First-principles data

HSEsol predicts that Gd4GaSbS9 in Aea2 has a calculated energy gap of 3.01 eV. Measurements on it find a band gap of 2.41 eV (orthorhombic).
r2SCAN+D4 predicts that FeSiO3 in Pbca, orthorhombic has a formation energy per atom of -2.36 eV/atom. When FeSiO3 (Pbca) is measured, the formation enthalpy is -2388.8 kJ/mol for Fe2Si2O6 (ferrosilite, 298 K).
G0W0 from r2SCAN+U predicts that pyrite-type MnSe2 (on the r2SCAN structure) has a calculated lowest direct bandgap of 2.00 eV.
G0W0 from HSE06 gives galena (PbS) in Fm-3m, cubic (on the r2SCAN+rVV10 structure) a calculated lowest direct bandgap of 1.00 eV. In the lab, it shows a smallest direct gap of 0.41 eV (rocksalt, 300 K, direct).